{"compound": "Hf2Fe2Cu", "space_group": "C2/c", "method": "PET-OMat-S (machine-learned potential)", "E_form [eV/atom]": -0.1}
{"compound": "calcium gallium germanide Ca3Ga2Ge4", "space_group": "C2/m", "method": "LDA", "remark": "doubtful: it includes the strain energy of another functional's geometry", "E_form [eV/atom]": -0.5}
{"compound": "RbH2OF", "space_group": "Pnma", "system": "(010) face, thickness t = 4.1 Å", "method": "PBEsol", "remark": "doubtful: the cells may differ in a second way, such as a distortion that only some of them made, so their differences needn't come from the stated change", "film thickness t from the outermost nuclear positions [Å]": 5.614, "smallest interatomic separation [Å]": 0.968}
{"compound": "Hf4Al3", "space_group": "Cmmm", "system": "neutral C interstitial, 28-atom cell, Al-rich", "method": "rev-vdW-DF2", "remark": "doubtful: it includes the strain energy of another functional's geometry", "formation energy [eV]": 1.1}
{"compound": "Bi2S2Se", "system": "neutral Se vacancy (V_{Se}) in a sheet, 35-atom host supercell", "method": "HISS", "theoretical largest spacing between adjacent energy levels near the Fermi level [eV]": 1.131, "theoretical ε(lowest unoccupied) − ε(highest occupied) [eV]": 0.887}
{"compound": "Mg2Hg2Se3S", "space_group": "Pm", "method": "PET-OMAD-S (machine-learned potential)", "G_H [GPa]": 13.31, "modulus of elasticity (Hill average) [GPa]": 36.61, "frequency of the highest optical mode at Γ in the computed cell [cm⁻¹]": 328.5, "alloy formation enthalpy from the Pmn21 parent compounds MgHgSe2 and MgHgS2 [meV/atom]": 15.31, "Hill-averaged Poisson ratio": 0.375, "longitudinal sound velocity v_l (polycrystalline) [km s⁻¹]": 3.442}
{"compound": "PdAu6Cu intermetallic", "space_group": "P4/mmm", "system": "neutral O interstitial (O_{i}), 32-atom host supercell", "method": "r²SCAN", "largest host-atom relaxation distance [Å]": 0.352}
{"compound": "BeTl2SiTe4", "space_group": "I-42m", "system": "(100) face, thickness t = 8.3 Å", "method": "HISS+SOC", "theoretical energy band gap [eV]": 0.9}